Computed values

1. O6 Pb2 Sc1 Ta1 [I4/m, no. 87], at 6 GPa: RPA@r2SCAN enthalpy difference with respect to the Fm-3m structure -21.32 meV/atom